Within DD-RSH-CAM, interstitial tungsten in cubic zinc sulfide is found to have a d_NN(W–S) at q = +3 of 2.57 Å, a d_NN(W–Zn) at q = +2 of 2.56 Å, a d_NN(W–Zn) at q = +1 of 2.54 Å, a d_NN(W–Zn) at q = 0 of 2.53 Å and a d_NN(W–S) at q = -1 of 2.39 Å.